Simulation summary

Task: estimate the PBE+D3 result for monoclinic In₂Ga₂AsPSb₂ [Cm, monoclinic] (remark: doubtful: it includes the strain energy of another functional's geometry).
Answer: energy of mixing ΔE_mix (reference states: InGaAsSb and InGaPSb, both in space group Cm) 9.099 meV per atom